First-principles data

Formula	Space group	Theory	Calculated smallest direct band-gap energy Eg,dir [eV]	Calculated Eg^SOC [eV]
Cu2BeSiTe4	I-4	HSE06 hybrid DFT	1.69	1.15